Computed values

[scalar-relativistic r2SCAN] Co + Sb system (two neutral atoms in free space), lowest electronic state found, positive if the Sb end is positive: μ at 1.3 Å separation = -0.16 D, μ at 1.4 Å separation = 0.12 D, μ at 1.5 Å separation = -0.32 D, μ at 1.6 Å separation = -0.96 D, μ at 1.8 Å separation = -1.45 D, μ at 2 Å separation = -1.85 D
[transition-state theory on rev-vdW-DF2//r2SCAN+rVV10] amorphous Al2O3 surface with an OH density of 7.2 nm⁻², bis(cyclopentadienyl)ruthenium adsorbed, 1.11 nm² cell, gas at 10 Pa (remark: not checked against measurements; one patch of a glass that a learned potential made; the slab has a lower form): log10 of the equilibrium fractional coverage by the intact molecule at 250 °C, ignoring reactions = -5.8
[ωB97M-V/SMD//B3LYP-D4 with 12 explicit outer waters] ligand-exchange equilibrium [Zr(OH)2(H2O)6]²⁺ + C2H2O4 ⇌ [Zr(C2O4)(H2O)6]²⁺ + 2 H2O in water, ligand, in any protonation state: oxalate (remark: not checked against measurements, and ωB97M-V/SMD's mean absolute error on binding constants is 1.8 log units): log K at 25 °C = 8.0, standard Gibbs free energy change for the reaction at 25 °C = -45.8 kJ mol⁻¹
[harmonic transition-state theory on optB88-vdW//rev-vdW-DF2] the reaction CH3CCH* → CH3CC* + H* on Si-terminated IrSi(011) (axes b < a < c) (remark: the same calculation in rev-vdW-DF2 missed its lab check on barriers): log10(k_1/s⁻¹), forward step, T = 200 °C = 0.4, log10(k_1/s⁻¹), forward step, T = 300 °C = 2.7, log10(k_1/s⁻¹), forward step, T = 400 °C = 4.2, base-10 logarithm of the per-site reverse rate constant in s⁻¹ at 300 °C and unit coverages = 6.3, common logarithm of the reaction probability per molecule striking the surface from the gas at 300 °C = 0.0
[harmonic transition-state theory on optB88-vdW//rev-vdW-DF2] breakdown of Al(CH2CHCH2)I already adsorbed on Al/Ir-terminated IrAl(110) into AlI* and CH2CHCH2* (remark: the same calculation in rev-vdW-DF2 missed its lab check on barriers): log10(k_1/s⁻¹), forward step, T = 200 °C = 8.6, log10(k_1/s⁻¹), forward step, T = 300 °C = 9.3, log10(k_1/s⁻¹), forward step, T = 400 °C = 9.8, base-10 logarithm of the per-site reverse rate constant in s⁻¹ at 300 °C and unit coverages = 6.1
[r2SCAN+rVV10] a-SiO2 (4.1 OH/nm²), band of the rock of CH3 bonded to Si (the highest in wavenumber of 3 such; 3 modes per cell) at the reacting site after the step O-H* + SiMe3(OEt) → O-SiMe3* + EtOH, 1.5 nm² cell (remark: such values missed their lab check in r2SCAN+rVV10; one small patch, and a learned potential made the glass; the product may have lower forms): intensity-weighted harmonic frequency ΣI_iω_i/ΣI_i = 866 cm^-1, harmonic wavenumber after deuteration (H → D) = 756 cm^-1
[ωB97M-V/SMD//B3LYP-D4 with 12 explicit outer waters] the aqueous equilibrium [La(H2O)9]³⁺ + C4H4O6²⁻ ⇌ [La(C4H4O6)(H2O)7]⁺ + 2 H2O, ligand, in any protonation state: L-tartrate (remark: this method missed its lab check; the method's mean absolute error on like measurements is 1.8 log units): log10 of the complex formation constant at 25 °C = 4.1, standard Gibbs free energy change for the reaction at 25 °C = -23.6 kJ mol⁻¹
[r²SCAN] monoclinic (P21/c) HfO2 with Y on 12.5% of the cation sites and compensating vacancies on 3.12% of the O sites, with the dopants clustered on neighbouring sites, stress-free, Hf28Y4O62 cell (remark: not checked against measurements): mean optical dielectric constant = 4.40
[HSE06-D3(BJ)//r2SCAN+rVV10] amorphous HfO2 surface with an OH density of 6.7 nm⁻², reaction APTES → C9H22NO3Si* + H* (by N-H scission; APTES = (3-aminopropyl)triethoxysilane), 1.19 nm² cell (remark: not checked against measurements; one patch of a glass that a learned potential made): ΔE_r for forming the adsorbed products from the non-interacting reactants, with the surface annealed = -1.33 eV
[PBEsol on HSE06 geometries] diamond cubic elemental silicon in Fd-3m, Ge interstitial, charge +1, spin 1/2, about C3v symmetry, nucleus: Si with 4 Si at 2.35 to 2.38 Å, 5.09 Å from the atom with the most spin (remark: this charge is never the stable one; probably depends on the cell's size): Voronoi spin population of the atom = 0.023 electrons
[HSE06 ΔSCF on r2SCAN geometries] low-density non-crystalline InGaZnO4 (mass density 5.24 g/cm³), metal atom (of those within 4 Å) whose 1s level changes most at an O vacancy (charge +2) (remark: not checked against measurements; a learned potential made the glass; some sites aren't minima in HSE06; most sites include a lasting rearrangement of the glass): dispersion (1 s.d.) of zinc 2p core-level shifts among the 20 such sites occupied by zinc = 0.55 eV
[r2SCAN+rVV10] one Pt atom on free-standing monolayer 1H-WSe2 with one W vacancy, where it lands from below (remark: this method missed its lab check): h above the central plane of the sheet = -0.22 Å
[r²SCAN] hafnium zirconate (HfZrO4) in Pc, Ti on the Hf site, polar orthorhombic phase, Hf and Zr in alternate (001) planes, charge 0 (remark: such values missed their lab check): initial-state O 1s core-level binding energy shift relative to the pristine crystal for an atom 3.3 Å from the defect center = 0.00 eV, initial-state O 1s core-level binding energy shift relative to the pristine crystal for an atom 3.5 Å from the defect center = 0.01 eV, initial-state O 1s core-level binding energy shift relative to the pristine crystal for an atom 4.4 Å from the defect center = 0.10 eV
[HSE06 (relaxed in HSE06)] H_i in a-In-Ga-Zn-O (In:Ga:Zn = 3:1:2), 168-atom sample no. 2, Fermi level at the conduction band minimum, against ½H2 (remark: a learned potential made the glass; the activation energy is too high, to judge by measurements; the highest saddle's energy is only estimated): ΔE_f(min) + ΔE_m(long-range) for charge state +1 = 0.12 eV
[rev-vdW-DF2] Si3H8 on TaSi2(10-12) with Si termination and an I precoverage of 6.5 per nm², 1.53 nm² cell (remark: the surface itself rearranges; an adsorbed state may be short-lived; it may split as it lands; the search may have missed a lower arrangement of the layer): longest Si–H bond in the adsorbed species = 1.50 Å, intra-adsorbate Si–Si bond length = 2.35 Å
[RPBE] interstitial F at the Σ5 (310)[001] STGB in CaF2-type NiSi2, one solute atom per 0.92 nm² (remark: not checked against measurements): ground-state-site segregation energy from an interstitial site in bulk NiSi2 (negative if energetically favourable) = -2.13 eV
[harmonic transition-state theory on rev-vdW-DF2] elementary step CH3CH2OH* + O* → CH3CH2O* + OH* on Mo(110) (remark: this method missed its lab check on barriers): log10 k_fwd (s⁻¹ per site, unit coverages) at 200 °C = 12.2, log10 k_fwd (s⁻¹ per site, unit coverages) at 300 °C = 12.2, log10 k_fwd (s⁻¹ per site, unit coverages) at 400 °C = 12.3, base-10 logarithm of the per-site reverse rate constant in s⁻¹ at 300 °C and unit coverages = 8.2
[harmonic transition-state theory on rev-vdW-DF2] elementary step Ir(CH2CHCH2)(CO)3* + H* → Ir(CO)3* + CH3CHCH2* on Ir(111) (remark: this method missed its lab check on barriers; a bond is so stretched that an adsorbate may be little more than its pieces; a ligand is bound by another atom than usual; the saddle is only one stage's, and another may be higher; a lower path, on which other bonds change too, may exist; the barrier may be far too high, as the path may not begin at the reactant's lowest pose; DFT didn't follow the whole path): log10 k_fwd (s⁻¹ per site, unit coverages) at 200 °C = -5.1, log10 k_fwd (s⁻¹ per site, unit coverages) at 300 °C = -1.6, log10 k_fwd (s⁻¹ per site, unit coverages) at 400 °C = 0.9
[collision-limit rate theory on PBE0-D3(BJ)//ωB97X-D3(BJ)] gas-phase silylation reaction ScCl3 + SiH2Cl2 → Sc(SiHCl2)Cl2 + HCl (remark: not checked against measurements; no saddle was found, and the real rate may be far lower; a second search found a slower path, over a saddle): upper limit to log₁₀ k at 100 °C (high-pressure limit, k in cm³ molecule⁻¹ s⁻¹) = -29.9, upper limit to log₁₀ k at 200 °C (high-pressure limit, k in cm³ molecule⁻¹ s⁻¹) = -25.7, upper limit to log₁₀ k at 300 °C (high-pressure limit, k in cm³ molecule⁻¹ s⁻¹) = -22.9, upper limit to log₁₀ k at 400 °C (high-pressure limit, k in cm³ molecule⁻¹ s⁻¹) = -20.9
[HSE06 on r2SCAN geometries] amorphous oxide with a metal composition of In:Ga:Zn = 4:2:3, O atom (bonded to 1 In, 1 Ga and 2 Zn; 3.86 Å from the defect) at interstitial H (charge -1; as a hydroxyl; nearest metals Zn at 2.3 Å, Ga at 2.3 Å, Zn at 2.6 Å, Zn at 2.7 Å and In at 2.7 Å) (remark: such values missed their lab check; a learned potential made the glass; metals trap two of the electrons, and in HSE06 such forms are almost never as stable as charge +1): ¹⁷O quadrupole coupling constant (C_Q) = 1.99 MHz
[DD-RSH-CAM] hexagonal lanthanum sesquioxide, Nb on the La site (remark: a further charge may be stable): highest stable defect charge state = 2 e, q_min (lowest stable charge state) = -2 e
[HSE06 ΔSCF on r2SCAN geometries] cubic diamond (carbon), C interstitial, charge -2, atom: C with 3 C at 1.33 to 1.40 Å, bonded to the defect's own C (remark: such values missed their lab check): ΔBE(C 1s) vs. defect-free bulk = -7.29 eV
[r2SCAN+rVV10//rev-vdW-DF2] the reaction Ti(NH3)I* → Ti(NH2)I* + H* on N/Ti-terminated TiN(100) (remark: the same calculation in rev-vdW-DF2 missed its lab check): activation barrier relative to the adsorbed reactant = 0.54 eV
[PBEsol on HSE06 geometries] polar-oriented Al0.25Ga0.75N with SiO2 overlayers, model's only O atom bonded to one Al, one Ga and one Si in the amorphous SiO2 in a stack (remark: atoms' shifts narrowly missed their lab check; one small model of the interface): initial-state O 1s binding energy minus the mean value inside amorphous SiO2 = 0.86 eV
[ωB97M-V/SMD//B3LYP-D4] aqueous cleavage of the Hf-O bond of Hf(OH)3-OZr(OH)3 (a cluster model of doped or mixed HfO2) by HF with H3O⁺, 3 further explicit waters, etchant at 1 mol/L, its parts already together, a path on which the metal first binds the new group (remark: this method missed its lab check; includes the metal's uptake of water; the metal may hold too few waters; forms with a further bridge, which can be much lower, were left out): ΔG_RC relative to isolated reactants (T = 25 °C) = -123.7 kJ mol⁻¹, Gibbs energy of activation Δ‡G for TS1 measured from the isolated reactants (formation of the Hf-F bond, 25 °C) = -114.6 kJ mol⁻¹, Gibbs energy change at 25 °C from the separated reactants to the first intermediate (bond uncleaved, metal bearing a new group other than water) = -188.4 kJ mol⁻¹, ΔG(TS2, 2 H transfers) vs. separated reactants at 25 °C = -121.2 kJ mol⁻¹, G_rel of intermediate 2 after coordination of a new non-water ligand to the metal and before bond cleavage (25 °C, reference: separated reactants) = -196.8 kJ mol⁻¹, free energy of the third transition state (Hf-O bond breaking) with respect to the isolated reactants at 25 °C = -126.4 kJ mol⁻¹
[RPBE//rev-vdW-DF2] reaction Ru(PhEt)(chd)(g) + 5/2 CH3OH(g) → Ru(s) + 7 C2H4(g) + 5/2 CO(g), PhEt: ethylbenzene, chd: 1,3-cyclohexadiene (remark: this method missed its lab check, putting depositions too far uphill): electronic energy of reaction = 3.69 eV, Gibbs free energy change at 200 °C for gaseous reactants and products each at 1 bar = -1.75 eV, Gibbs free energy change at 300 °C for gaseous reactants and products each at 1 bar = -2.75 eV, Gibbs free energy change at 400 °C for gaseous reactants and products each at 1 bar = -3.75 eV
[RPBE at r2SCAN's lattice] zinc-blende gallium monoarsenide, pair made of Si on the As site and Si on the Ga site, charge 0, C3v symmetry, local vibrational mode: the highest of 4, shared by the defect's Si and Si: harmonic vibrational frequency (64-site supercell, single k-point) = 465 cm^-1
[RPBE-D3//r2SCAN+rVV10] BF3 adsorbed on bare rutile-phase TiO2(110), coverage 0.87 per nm², intact (remark: not checked against measurements; depends on the slab's thickness; at best metastable, as a reacted form is lower in r2SCAN+rVV10): adsorption energy (negative if bound) = -0.42 eV
[HSE06 on r2SCAN geometries] amorphous oxide with a metal composition of In:Ga:Zn = 3:1:1, O atom (bonded to 2 Ga and 1 Zn; 2.99 Å from the defect) at an O vacancy holding one H (charge -1; as H on metal; the missing O was bonded to 2 In and 2 Zn; nearest metals Zn at 2.0 Å, In at 2.3 Å, In at 2.4 Å, Ga at 2.5 Å and Zn at 2.6 Å) (remark: such values missed their lab check; a learned potential made the glass; it may ionize in a larger cell; metals trap two of the electrons, and in HSE06 such forms are almost never as stable as charge +1): ¹⁷O quadrupole coupling constant (C_Q) = 5.87 MHz
[ωB97X-D3(BJ)] the transition state of the gas-phase reaction Ru(dmpd)2 + Si(NH2)4 → Ru(NHSi(NH2)3)(dmpd) + Hdmpd, singlet path; second reactant: a molecular model of an amino group; surface modeled: silicon nitride; Hdmpd: 2,4-dimethyl-1,3-pentadiene, dmpd: 2,4-dimethylpentadienyl: imaginary frequency ν‡ (absolute value) = 1125 cm^-1, Hirshfeld partial charge summed over the first reactant's atoms = 0.10 e
[HSE06 on r2SCAN+rVV10 geometries] unsupported (111) thin film of fluorite-structured CeO2 (Fm-3m) with 3 cation layers, bare (remark: not checked against measurements): surface energy per unit area (mean of both faces) = 0.81 J/m^2, energy relative to the bulk cubic (fluorite, Fm-3m) phase = 431.3 meV per cation, absolute value of the vacuum-level discontinuity across the film = 0.01 eV
[HSE06 + Boltzmann transport with a constant relaxation time] Ga2Ni6Y3 in Im-3m, r2SCAN structure (remark: the same calculation in r2SCAN missed its lab check on Hall coefficients for a constant mean free path): normal Hall coefficient at 295 K (low field, negative for n-type conduction) = -12.2 ×10⁻¹⁰ m³/C